Computed values

When monoclinic PtSiP (P21) is calculated with r2SCAN, the effective electron mass at 15° to the a* axis is 0.33 m_e and the electron mass transverse to that direction is 1.9 m_e. We ran r²SCAN+rVV10 on trigonal BaHgCdBr6 (P312) and found that its me* (∥ ab) is 0.56 m_e and its me* along c is 0.48 m_e. We ran r²SCAN+rVV10 on K3Sc3PaS8 (R-3m) and found that its me* (∥ ab) is 0.99 m_e and its me* along c is 0.98 m_e. We ran r2SCAN on rhombohedral Rh2Sn3S3 (R-3) and found that its me* (∥ ab) is 1.4 m_e and its me* along c is 1.2 m_e.